Simulation summary

N at the Σ9 (114)[1-10] symmetric tilt grain boundary in bcc Mo, one solute atom per 0.84 nm²
functional: DFT-PBEsol
remark: only its sign in r2SCAN was checked against measurements
effect of solute on work of separation, per solute atom, Rice-Wang (positive = cohesion-enhancing, negative = embrittling), ground-state solute site on either fracture surface: -0.51 eV

Hf segregated at the Σ5 (310)[001] symmetric tilt grain boundary in fcc Cu, one solute atom per 0.81 nm²
functional: DFT-PBEsol
remark: only its sign in r2SCAN was checked against measurements
Rice-Wang strengthening energy per solute atom (positive = strengthening, negative = embrittling), solute left at its as-cleaved site: 1.52 eV